Computed values

Li2CrO4 (Fd-3m) / DD-r2SCANH / lowest direct band-to-band transition energy minus band gap in DD-r2SCANH: 0.00 eV
InLiCs (I-42m) / r2SCAN with spin-orbit coupling / spin splitting at the top of the valence band with the r2SCAN meta-GGA: 3 meV / r2SCAN Rashba coefficient α$_R$ at the valence band maximum: 0.20 eV Å / fraction of the valence-band-edge spin texture along a single axis (r2SCAN): 50 % / r2SCAN overall share of valence-band-edge spins along a single axis: 50 % / r2SCAN spin splitting at the conduction band minimum: 5 meV
ZrPCl (Pmmn) / vdW-DF3-opt2 / calculated density: 3.74 g/cm^3 / signed distance to the hull of all other phases (positive above): 198 meV atom⁻¹
CoCaSi (P4/nmm) / r2SCAN / V/N: 19 Å³/atom
Bi$_2$PdCs$_2$ (P4/mmm) / PBE / magnetization M: 0.0 μB/atom
Hf$_2$CCl$_2$ (P-3m1) / HSE06+D3 / formation energy from the elements: -1.7 eV atom⁻¹
Al$_2$Ru$_4$FeTi (I4$_1$/amd) / r2SCAN / V/N: 13 Å³/atom
SrGeN2 (Pna21) / r2SCAN / formation energy from the elements: -0.7 eV atom⁻¹